- AgAu₃Sn in Cm, no. 8: GGA-PBEsol density of states N(E) averaged over approximately E_F ± 0.4 eV 0.300 states/eV per atom, highest Γ-point phonon frequency of the simulation cell 135.5 cm⁻¹, energy relative to the composition-weighted average of Ag₄Sn and Au₄Sn in their I4/m forms -26.27 meV per atom
- Y2AgF8 in C2/m: HSE density of states N(E) averaged over approximately E_F ± 0.4 eV 0.215 states/eV per atom
- CaPd₂As₄ in I4/mmm, no. 139: HSE density of states N(E) averaged over approximately E_F ± 0.4 eV 0.169 states/eV per atom
- NiSe₂ in P3̄m1, no. 164: r2SCAN+rVV10 density of states N(E) averaged over approximately E_F ± 0.4 eV 0.446 states/eV per atom, highest Γ-point phonon frequency of the simulation cell 276.3 cm⁻¹